r2SCAN+rVV10 gives a neutral Te-site vacancy in β-gallium telluride a net magnetic moment of the vacancy supercell relative to the pristine supercell of 0.00 Bohr magnetons.
r2SCAN meta-GGA predicts that a neutral S-site vacancy in Zr3Li4S8 in R-3m has a net magnetic moment of the vacancy supercell relative to the pristine supercell of 1.07 Bohr magnetons.
r2SCAN meta-GGA gives a neutral Se-site vacancy in Cu2GeTeSe2 in Imm2 a net magnetic moment of the vacancy supercell relative to the pristine supercell of 0.00 Bohr magnetons.
r2SCAN meta-GGA predicts that a neutral O-site vacancy in eulytite (bismuth orthosilicate) has a net magnetic moment of the vacancy supercell relative to the pristine supercell of 0.00 Bohr magnetons.